Simulation summary

* V(001)/P4mm-BaTiO$_3$(001)/V(001) junction in short circuit, 17 cation planes thick, ending in BaO, bcc V strained to fit the film, started as one domain, polarity named as it started, planes counted from the interface that the polarization points away from: r2SCAN+rVV10 (remark: not checked against measurements; the electrode is strained by up to 5.9%; the film split into two opposed domains, so its polarization and field are only means) mean cation Bader charge in cation plane 13 1.56 e, mean cation Bader charge in cation plane 14 2.25 e, mean cation Bader charge in cation plane 15 1.56 e, mean cation Bader charge in cation plane 16 2.21 e, mean cation Bader charge in cation plane 17 1.43 e
* amorphous In-Ga-O with In:Ga = 1:5, O atom (bonded to 1 In and 2 Ga; to 2 Ga without the defect; 3.09 Å from the defect) at interstitial H (charge -1; as a hydroxyl; nearest metals Ga at 2.4 Å, In at 2.6 Å, Ga at 2.6 Å, Ga at 2.9 Å and In at 3.2 Å): LAK on r2SCAN geometries (remark: such values missed their lab check; a learned potential made the glass; metals trap two of the electrons, and in HSE06 such forms are almost never as stable as charge +1; includes a lasting rearrangement of the glass) quadrupole coupling C_Q of ¹⁷O 4.96 MHz
* bare Cu(111), one impact of a neutral 35 eV Ar atom, incident along the normal, on a line that passes 0.71 Å from Cu at the top and 1.90 Å from Cu at the top, slab at 0 K, depths below the host's highest atom, negative above it: r2SCAN molecular dynamics (remark: one trajectory, not a mean) gain in potential energy (at 536.9 fs) 6.79 eV
* non-crystalline Ga$_2$O$_3$, O atom (bonded to 3 Ga; 2.85 Å from the defect) at an O vacancy (charge +2; the missing O was bonded to 3 Ga; nearest metals Ga at 2.0 Å, Ga at 2.2 Å, Ga at 2.6 Å, Ga at 3.1 Å and Ga at 3.4 Å): HSE06 on r2SCAN geometries (remark: such values missed their lab check; a learned potential made the glass) quadrupole coupling C_Q of ¹⁷O 4.96 MHz
* B on Si's site near the interface of SiO2 on Si(001) (model 3), 1.8 Å into the Si from interface 1: r2SCAN (remark: one site in one model; shallow levels aren't counted) stable charge across the gap of Si -1 e
* a-Ta$_2$O$_5$ surface, OH coverage 4.7 nm⁻², reaction O-H* + O-TiCl3* → (O)2TiCl2* + HCl (later ligand exchange; following O-H* + TiCl4 → O-TiCl3* + HCl; the grafted Ti is bonded to two O and one OH of the surface), 1.27 nm² supercell: ωB97M-V//r2SCAN+rVV10 (remark: r2SCAN+rVV10 missed its lab check on barriers; may be largely strain; one patch of a glass that a learned potential made) activation barrier 0.90 eV, reverse barrier (from the adsorbed products) 0.56 eV
* single Mg atom adsorbed at an A-type, square-microfaceted step of Ag(111): r2SCAN+rVV10 energy at the step's foot relative to the terrace -0.537 eV
* monoclinic HfO$_2$ (#14), vacancy–Nb defect pair (V$_\text{O}$–Nb$_\text{Hf}$), charge 0, spin 1/2, on the O site with 4 Hf at a mean 2.20 Å, about C1 symmetry, nucleus: Hf with 6 O at 2.06 to 2.19 Å, 3.35 Å from the atom with the most spin: r2SCAN on HSE06 geometries net spin on the atom (in its Voronoi cell) -0.003 electrons
* Cl_S-doped wurtzite CdS (P63mc, 6.25% of S sites, 1.2×10²¹ cm⁻³), periodic dopant array, charge state q = 0, cell fixed to the undoped r2SCAN+rVV10 lattice, no SOC: TASK on r2SCAN geometries (remark: not checked against measurements) Fermi level above the conduction band edge (undoped host with as many electrons in jellium) 1.227 eV
* amorphous In-Zn-O with In:Zn = 1:5, O atom (bonded to 4 Zn; 2.67 Å from the defect) at an O vacancy (charge 0; the missing O was bonded to 1 In and 3 Zn; nearest metals In at 2.1 Å, Zn at 2.2 Å, Zn at 2.5 Å, Zn at 2.7 Å and Zn at 3.1 Å): r2SCAN (remark: not checked against measurements; a learned potential made the glass; it may ionize in a larger cell; with the core hole its sign may differ) initial-state O 1s binding-energy shift (relative to its element's mean in the defect-free film) 0.13 eV, initial-state O 1s binding-energy shift (relative to the same atom without the defect) 0.33 eV
* Nb in place of one Co atom 4.0 Å below the ferromagnetic Co(0001) surface: r2SCAN+rVV10 on rescaled rev-vdW-DF2 geometries (remark: the same calculation in rev-vdW-DF2 missed its lab check on pure metals) substitution energy (Nb taken from solid Nb, Co returned to ferromagnetic solid Co) 0.70 eV
* RhSi (#62), vacancy-mediated K diffusion, Si-site species + V_Si pair, cell setting with b < a < c: r2SCAN (remark: this method missed its lab check) activation energy of diffusion at a fixed vacancy concentration 0.62 eV